HSE06 + one-dimensional multiphonon theory predicts that the Mg_Ga-Be_Ga associate in GaN (spin state with total moment 1 μB for defect charge -1 and 0 μB for defect charge -2) (remark: the pair isn't bound at some charges; from an extrapolated curve; near or past the s-wave limit, so it only shows fast capture; such values missed their lab check badly, and real capture can be far faster) has a hole-capture cross section of the -2 charge state at 300 K, direct multiphonon process of 2.1e-13 cm², a hole-capture cross section of the -2 charge state at 150 K, direct multiphonon process of 3.2e-13 cm², a hole-capture cross section of the -2 charge state at 450 K, direct multiphonon process of 2e-13 cm², a direct multiphonon hole capture coefficient at 300 K for the defect in charge state -2 of 2.1e-06 cm³/s and a thermal activation energy of σp near 300 K, hole capture by the defect in charge state -2 of -0.01 eV.
LAK on r2SCAN geometries gives an O atom (bonded to 3 Ga; 3.90 Å from the defect) at an O vacancy holding one H (charge -1; as H on metal; the missing O was bonded to 3 Ga; nearest metals Ga at 1.6 Å, Ga at 2.1 Å, Ga at 2.9 Å, In at 3.1 Å and In at 3.4 Å) in amorphous In-Ga-O with In:Ga = 1:2 (remark: such values missed their lab check; a learned potential made the glass; metals trap two of the electrons, and in HSE06 such forms are almost never as stable as charge +1; includes a lasting rearrangement of the glass) a ¹⁷O C_Q of 5.16 MHz.
RPBE gives a Na adatom on Al(111) (remark: the same calculation in r2SCAN+rVV10 missed its lab check on metal adatoms) an Ead, free-atom reference (negative for exothermic adsorption) of -1.278 eV.
G0W0@ωB97X-D3(BJ)//ωB97X-D3(BJ) predicts that gaseous AlMe(NiPr2) (name: (diisopropylamido)(methyl)aluminium) (remark: not checked against measurements) has a binding energy of the occupied level numbered 19 from the HOMO, degenerate sets counted once of 19.7 eV, a binding energy of the occupied level numbered 20 from the HOMO, degenerate sets counted once of 21.7 eV, a binding energy of the occupied level numbered 21 from the HOMO, degenerate sets counted once of 22.2 eV, a binding energy of the occupied level numbered 22 from the HOMO, degenerate sets counted once of 23.0 eV, a binding energy of the occupied level numbered 23 from the HOMO, degenerate sets counted once of 24.8 eV and a binding energy of the occupied level numbered 24 from the HOMO, degenerate sets counted once of 27.2 eV.
RPBE on r2SCAN geometries predicts that Sn_N in Nb₄N₃ (space group I4/mmm) (energetically preferred site among the inequivalent ones) (remark: not checked against measurements) has a defect formation energy of dissolved Sn, chemical potentials set by bulk Sn and N₂ of 8.99 eV.
HISS + transition-state theory with r2SCAN prefactors gives interstitial H in amorphous In-Mg oxide (In:Mg = 5:1) (145-atom sample no. 2) (remark: a learned potential made the glass; the activation energy is too high, to judge by measurements on In-Ga-Zn oxides) a lg(D / cm² s⁻¹) at 100 °C for q = +1 of -21.1, a lg(D / cm² s⁻¹) at 200 °C for q = +1 of -16.8, a lg(D / cm² s⁻¹) at 300 °C for q = +1 of -14.1 and a lg(D / cm² s⁻¹) at 400 °C for q = +1 of -12.1.
r2SCAN with HSE06 band edges gives Au_In in InAl₃As₄ (space group P4̄3m) (alloy with ordered site occupancies) a ZPL position for hole capture by a center of charge -2 of 1.21 eV, a structural relaxation energy after a defect of charge -2 captures a hole of 0.16 eV, an average phonon energy for hole capture in charge state -2 of 27 meV, a lower limit of the Huang-Rhys parameter for hole capture at q = -2 of 6.0, a classical barrier for nonradiative hole capture in charge state -2 of 1.66 eV and an emission FWHM at 300 K for hole capture in charge state -2 of 0.23 eV.
G0W0@ωB97X-D3(BJ)//ωB97X-D3(BJ) gives gaseous Ge(SH)3 (name: tris(sulfanyl)germanium) (remark: not checked against measurements) a binding energy of the occupied level numbered 7 from the HOMO, degenerate sets counted once of 11.9 eV, a binding energy of the occupied level numbered 8 from the HOMO, degenerate sets counted once of 13.5 eV, a binding energy of the occupied level numbered 9 from the HOMO, degenerate sets counted once of 13.9 eV, a binding energy of the occupied level numbered 10 from the HOMO, degenerate sets counted once of 14.4 eV, a binding energy of the occupied level numbered 11 from the HOMO, degenerate sets counted once of 16.6 eV and a binding energy of the occupied level numbered 12 from the HOMO, degenerate sets counted once of 17.0 eV.
DD-PBE0 on HSE06 geometries predicts that Mo_Al in α-Al₂O₃ (charge state +2, total spin 1/2, approximate point group C1) has a total aluminum spin population of 0.02 electrons, a total molybdenum spin population of 0.79 electrons and a total oxygen spin population of 0.19 electrons.
HSE06 ΔSCF on r2SCAN geometries gives an In atom (with a share of the trapped electrons; neighbours O at 2.10, 2.17, 2.21 and 2.33 Å; H at 1.93 Å; nearest metal In at 2.98 Å; 1.68 Å from the defect) at an O vacancy holding one H (charge -1; as H on metal; the missing O was bonded to 3 In; nearest metals In at 1.7 Å, In at 1.8 Å, In at 2.2 Å, Zn at 3.1 Å and In at 3.2 Å) in InGaZnO₄ (amorphous) (remark: not checked against measurements; a learned potential made the glass; it may ionize in a larger cell; metals trap two of the electrons, and in HSE06 such forms are almost never as stable as charge +1; without the cell's charged background, about 0.2 eV higher per unit of positive charge) an indium 3d core-level binding energy minus its mean value in the film without defects of -0.76 eV.
B3LYP-D4/C-PCM gives the aqueous oxidation of the Si-Sb bond of Si(OH)3-SbH2 (a cluster model of antimony-doped silicon) by H2O2 (3 further explicit waters, etchant at 1 mol/L, multistep oxidation) (remark: this method missed its lab check) a ΔG at 25 °C from the lower to the upper of the two points defining the ωB97M-V barrier of 80.1 kJ mol⁻¹.
optB88-vdW//rev-vdW-DF2 gives the elementary step CH₃NH₂* → CH₃* + NH₂* over Al/Cu-terminated CuAl₂(101) (θ phase) (remark: the same calculation in rev-vdW-DF2 missed its lab check) an ETS − EIS, with the adsorbed reactant as initial state of 1.63 eV and an ETS relative to the gas-phase reactant of 0.57 eV.
transition-state theory with Eckart tunneling on PW6B95-D3(BJ)//ωB97X-D3(BJ) predicts that the bimolecular gas-phase insertion step SiF₂ + SiCl(CH₃)₃ → CH₃SiCl(CH₃)SiF₂CH₃ (remark: the same calculation in ωB97M-V missed its lab check on rates; may be far slower at low pressure) has a log10(k∞/cm³ molecule⁻¹ s⁻¹) at 100 °C of -34.2, a log10(k∞/cm³ molecule⁻¹ s⁻¹) at 200 °C of -30.1, a log10(k∞/cm³ molecule⁻¹ s⁻¹) at 300 °C of -27.4 and a log10(k∞/cm³ molecule⁻¹ s⁻¹) at 400 °C of -25.5.
a collision-limit estimate on PBE0-D3(BJ) predicts that the gas-phase reaction [InMe2(OtBu)]2 → 2 InMe2(OtBu) (remark: not checked against measurements) has a maximum possible log10 k∞ at 200 °C, k∞ in s⁻¹ of -2.7, a maximum possible log10 k∞ at 300 °C, k∞ in s⁻¹ of 1.3 and a maximum possible log10 k∞ at 400 °C, k∞ in s⁻¹ of 4.1.
transition-state theory with Eckart tunneling on ωB97M-V//ωB97X-D3(BJ) gives the gas-phase proton-transfer reaction MoHCl₃ + H₂ → MoH₂Cl₂ + HCl (remark: this method missed its lab check on rates) a log10 P_rxn (per collision, T = 100 °C, high-pressure limit) of -21.2, a log10 P_rxn (per collision, T = 200 °C, high-pressure limit) of -17.3, a log10 P_rxn (per collision, T = 300 °C, high-pressure limit) of -14.8 and a log10 P_rxn (per collision, T = 400 °C, high-pressure limit) of -13.0.
RPBE on rescaled r2SCAN geometries gives Brᵢ in RuAl (space group Pm3̄m) (1 bar Br₂ atmosphere, in the absence of compound formation) (remark: not checked against measurements; the small cell strains the interstitial, raising its energy) a log₁₀ solubility of Br (Br/host atomic ratio) at 100 °C of -99.7, a log₁₀ solubility of Br (Br/host atomic ratio) at 400 °C of -57.6 and a log₁₀ solubility of Br (Br/host atomic ratio) at 800 °C of -37.9.